BaCu<sub>4</sub>SnP<sub>2</sub> (P4/mmm) by r²SCAN -> DOS at the Fermi level 0.36 per eV per atom
Y<sub>3</sub>Cu<sub>3</sub>Zn (C2/m) by r²SCAN -> DOS at the Fermi level 0.85 per eV per atom
Sr<sub>2</sub>Pd<sub>3</sub>Bi<sub>5</sub> (Cmc2<sub>1</sub>) by r2SCAN+rVV10 -> DOS at the Fermi level 0.35 per eV per atom
Ti2SbSe2 (R-3m) by r2SCAN+rVV10 -> DOS at the Fermi level 0.89 per eV per atom
Sc<sub>3</sub>Ni<sub>8</sub>Pd (R3m) by r²SCAN -> DOS at the Fermi level 0.84 per eV per atom
CaAgAl (P-62m) by r²SCAN -> DOS at the Fermi level 0.47 per eV per atom
Sc<sub>3</sub>FeSi<sub>3</sub> (Pnma) by r²SCAN -> DOS at the Fermi level 0.40 per eV per atom
Ba<sub>3</sub>Cu<sub>2</sub>Zn<sub>4</sub> (P-6m2) by r²SCAN -> DOS at the Fermi level 0.55 per eV per atom
V<sub>2</sub>NiAu (P4/mmm) by r²SCAN -> DOS at the Fermi level 0.95 per eV per atom
Na<sub>2</sub>ZnGe (Cmcm) by r²SCAN -> DOS at the Fermi level 0.059 per eV per atom
SrRuIrAs<sub>2</sub> (I-4m2) by r²SCAN -> DOS at the Fermi level 0.36 per eV per atom
La6PdAu2C (P21/c) by r²SCAN -> DOS at the Fermi level 0.94 per eV per atom
InGa3Al (C2/m) by r²SCAN -> DOS at the Fermi level 0.31 per eV per atom
Ti<sub>6</sub>MoGa (P-6m2) by r²SCAN -> DOS at the Fermi level 0.94 per eV per atom
MgPd<sub>4</sub>Ag<sub>3</sub> (I4/mmm) by r²SCAN -> DOS at the Fermi level 0.33 per eV per atom
Ti<sub>3</sub>Si (I4/mmm) by r²SCAN -> DOS at the Fermi level 0.72 per eV per atom